{"compound": "amorphous indium gallium zinc oxide with an atomic ratio of In:Ga:Zn = 2:1:2", "system": "O atom (bonded to 1 In, 1 Ga and 2 Zn; 2.84 Å from the defect) at an O vacancy (charge 0; the missing O was bonded to 1 Ga and 3 Zn; nearest metals Zn at 1.2 Å, Ga at 1.9 Å, Zn at 2.3 Å, Zn at 2.6 Å and Zn at 3.6 Å)", "method": "r2SCAN", "remark": "not checked against measurements; a learned potential made the glass; with the core hole its sign may differ", "initial-state contribution to the O 1s binding energy shift from the average over O atoms in the defect-free film [eV]": -0.14, "initial-state contribution to the O 1s binding energy shift, referenced to the same atom with no defect present [eV]": 0.35}
{"compound": "O vacancy near the interface of SiO2 on the polar faces of Al0.25Ga0.75N", "system": "1.0 Å into the amorphous SiO2 from interface 1, the metal face, (0001), of Al0.25Ga0.75N against SiO2, at a site bonded to 1 Al + 1 Si", "method": "HSE06", "remark": "one site in one model", "net spin magnetic moment in charge state 0 [Bohr magnetons]": 0.00, "minimum cross-vacancy Si-Al distance, q = 0 [Å]": 2.61}
{"compound": "amorphous indium gallium zinc oxide with an atomic ratio of In:Ga:Zn = 1:2:1", "system": "metal atom (of those within 4 Å) whose 1s level changes most at an O vacancy (charge +2)", "method": "r2SCAN ΔSCF", "remark": "not checked against measurements; a learned potential made the glass; without the cell's charged background, about 0.2 eV higher per unit of positive charge; some sites aren't minima in HSE06; some sites include a lasting rearrangement of the glass", "lowest In 3d chemical shift from the mean indium binding energy in the defect-free film (6 sites where the atom is indium) [eV]": -0.14, "XPS binding-energy shift of In 3d from the indium average in the defect-free film (highest value among 6 sites where the probed atom is In) [eV]": 1.07}
{"compound": "V_O near the GeO2/Ge(111) interface", "system": "1.4 Å into the amorphous GeO2 from interface 1, at a site bonded to 2 Ge", "method": "r2SCAN", "remark": "one site in one model; shallow levels aren't counted", "stable defect charge state q from VBM to CBM of Ge [e]": 0.00}